Computed values

compound & space group & case & functional & result \\
\hline
Ba3CoO5 & I4/mcm & - & r2SCAN+U & crystal density 5.92 g/cc; formation energy with respect to competing phases -12 meV atom⁻¹ \\
AlB2-type Ga$_2$Ba(11-22) & P6/mmm & - & r2SCAN+rVV10 & E$_{vac}$ − E$_F$ 3.03 eV \\
orthorhombic SrCaMgP$_2$ (strontium calcium magnesium phosphide) & Cmc2$_1$ & - & r2SCAN+rVV10 & bulk elastic modulus 50 GPa \\
tetragonal Y$_3$Ag$_2$ intermetallic & P4/mbm & NSP calculation & DFT-r2SCAN & ΔH$_f$ -0.21 eV atom⁻¹ \\
Ca2MgPd2 & Immm & - & DFT-r2SCAN & ΔH$_f$ -0.66 eV atom⁻¹ \\
Ba10Gd4YCu15O35 & Pmmm & - & DFT-r2SCAN & average volume per atom 13.3 Å³/atom \\
orthorhombic Si$_2$CN$_4$ & Aea2 & - & derived from AFQMC on cohesion (with the RPA's size correction) & cohesive energy gain due to electron correlation 2.22 eV atom⁻¹ \\
monoclinic KCl$_5$ (potassium chloride) & Cm & (2 0 -1)-oriented surface & r2SCAN+rVV10 & surface formation energy 0.18 J/m^2 \\
hexagonal MnIr$_3$ intermetallic & P6$_3$/mmc & - & r2SCAN+DMFT at 600 K with a fixed double counting, paramagnetic & paramagnetic DMFT band gap 0.0 eV; largest DMFT instantaneous on-site magnetic moment (z component) 2.45 μB; largest dynamically screened local magnetic moment along a single axis in the paramagnetic phase (DMFT) 1.30 μB \\
hexagonal Y$_2$MnRu$_3$ intermetallic & P6$_3$/mmc & (10-10)-oriented surface & DFT-r2SCAN & E$_{vac}$ − E$_F$ 3.15 eV \\
SrMg5Bi4 & P-3m1 & - & r2SCAN+rVV10 & ΔH$_f$ -0.53 eV atom⁻¹ \\
Ru4Ir5 & R-3m & (10-17) surface & DFT-r2SCAN & E$_{vac}$ − E$_F$ 5.22 eV \\